DFT results

[r2SCAN+rVV10] Cd2Zn2Te3Se (C2, no. 5): crystallographic density D_x = 5.73 g/cm3, E_compound − E_competing phases = 23 meV atom⁻¹, E_coh per atom = 2.61 eV per atom
[r2SCAN] holmium scandium hafnium boride (Ho2ScHfB8) (P6/mmm, no. 191): E_f = -0.84 eV per atom
[r2SCAN+rVV10] EuAg12Cd11Ga12Te36 (Cm, no. 8): E_f = -0.37 eV per atom
[r2SCAN] intermetallic Sr5NiPd2Zn2(101) surface (Pnma, no. 62), another cut, no spin: specific surface energy = 0.61 J/m²